Calculated properties

* Cd4GeNa12Sr4Te12 (I23): r²SCAN modulus of rigidity 9 GPa, modulus of elasticity in tension 23 GPa
* Sc3Hf4Ir4Pt3Sb7 (R3m): r²SCAN mass per unit volume 11.48 g cm⁻³, formation energy ΔE_cp relative to the most competing phases 8 meV per atom, cohesive energy per atom 5.95 eV/atom